1. gas-phase ion-pair formation e⁻ + SnMeI2 → SnI2⁻ + CH3⁺ + e⁻: r²SCAN-D4//ωB97X-D3(BJ) (remark: not checked against measurements) thermochemical onset at 0 K 9.23 eV
2. a-ZrO₂, one Kr atom: r²SCAN on r²SCAN+rVV10 geometries (remark: not checked against measurements; a learned potential made the glass) solution energy E_sol at the lowest-energy site (gas-phase reference, negative = bound, median over 5 simulation cells) 2.34 eV
3. monoclinic P21/c Hf₀.₅Zr₀.₅O₂ doped with 25% Ti on the cation sites, zero pressure, one Hf₁₂Zr₁₂Ti₈O₆₄ SQS: r²SCAN+rVV10 mean Ti charge state from Bader partitioning, positive for electron loss 2.35 e, mean Hf charge state from Bader partitioning, positive for electron loss 2.72 e, mean Zr charge state from Bader partitioning, positive for electron loss 2.68 e, mean O charge state from Bader partitioning, positive for electron loss -1.31 e
4. the reaction CH3NCH2* → CH3NCH* + H* on Si-terminated C49-TiSi2(021) (axes a < c < b): optB88-vdW//rev-vdW-DF2 (remark: the same calculation in rev-vdW-DF2 missed its lab check) activation energy from the adsorbed reactant 0.66 eV, transition-state energy relative to the gas-phase reactant -1.01 eV